DFT results

At the GGA-PBE level, silver(I,III) oxide (I4₁/amd) shows a ΔEf of 0.04 eV atom⁻¹. Experiment gives AgO (P21/c) a formation enthalpy of -12.1 kJ/mol (298 K).